Task: estimate the LDA result for Ta6S11Br [P3] (far pair).
Answer: N(E) within ~0.4 eV of E_F 0.533 states/eV per atom

Task: estimate the optB86b-vdW result for Va(Ta)[0] in TaSnSe2 [P63/mmc] (32 atoms/cell).
Answer: N(E) within ~0.4 eV of E_F 0.465 states/eV per atom

Task: estimate the HSE06 result for WMo2VTe8 [P1].
Answer: N(E) within ~0.4 eV of E_F 0.226 states/eV per atom, spin polarization around the Fermi energy -14.02 % and largest atomic spin magnetic moment 1.691 μ_B

Task: estimate the r2SCAN+rVV10 result for Br(Te) in TaSiTe [P4/nmm] (1 in every 8 substituted).
Answer: N(E) within ~0.4 eV of E_F 0.443 states/eV per atom

Q: What does r²SCAN give for Va(Ge)[0] (site 2 of 4) in CoNi7Ge4 [Pm] (24 atoms/cell)?
A: The N(E) within ~0.4 eV of E_F is 0.703 states/eV per atom.

Task: estimate the r2SCAN+D3(BJ) result for W3ReS2Se6 [Pm].
Answer: N(E) within ~0.4 eV of E_F 0.196 states/eV per atom

Q: What does PBEsol give for Sr(i)[0] in SrFeCr2O8 [P-3m1] (36 atoms/cell)?
A: The N(E) within ~0.4 eV of E_F is 0.299 states/eV per atom, the spin polarization around the Fermi energy is -92.31 %, the net spin magnetisation per cell is 10 μ_B and the largest atomic spin magnetic moment is 3.240 μ_B.

Q: What does r2SCAN+D3(BJ)+SOC give for C(i)[0] in BaIr [P63/mmc] (32 atoms/cell) (remark: doubtful)?
A: The N(E) within ~0.4 eV of E_F is 0.468 states/eV per atom.

Q: What does N12 give for CaLa2CrO6 [R-3]?
A: The N(E) within ~0.4 eV of E_F is 0.377 states/eV per atom, the spin polarization around the Fermi energy is 100 % and the largest atomic spin magnetic moment is 1.867 μ_B.

Q: What does PBEsol give for Mg2Y3Au2AgIn [Cm]?
A: The N(E) within ~0.4 eV of E_F is 0.661 states/eV per atom.

Q: What does PBEsol give for Va(O)[0] in NpOS [P4/nmm] (24 atoms/cell)?
A: The N(E) within ~0.4 eV of E_F is 1.798 states/eV per atom, the spin polarization around the Fermi energy is 98.51 %, the net spin magnetisation per cell is 25.98 μ_B and the largest atomic spin magnetic moment is 2.752 μ_B.

Q: What does TASK give for NbSnPtS6 [P3m1]?
A: The N(E) within ~0.4 eV of E_F is 0.210 states/eV per atom.

Q: What does HSE06 give for Mo(Ta)[0] (next to 10 Co, 3 Ni and 3 Ta) in Ta2MoCo8Ni [P3m1] (36 atoms/cell) (remark: doubtful: the cells may be in different spin or electronic states, so their differences needn't come from the stated change)?
A: The N(E) within ~0.4 eV of E_F is 0.454 states/eV per atom, the spin polarization around the Fermi energy is -13.36 % and the net spin magnetisation per cell is 47.49 μ_B.

Task: estimate the r²SCAN result for O(i)[0] in Zr2AgIn [P4/mmm] (32 atoms/cell).
Answer: N(E) within ~0.4 eV of E_F 0.723 states/eV per atom

Q: What does optB88-vdW give for TaNbCN [P63mc]?
A: The N(E) within ~0.4 eV of E_F is 0.317 states/eV per atom.

Q: What does HISS give for Va(Pd)[0] (site 3 of 3) in Sr2Pd4GeAs3 [P-4m2] (30 atoms/cell)?
A: The N(E) within ~0.4 eV of E_F is 0.390 states/eV per atom.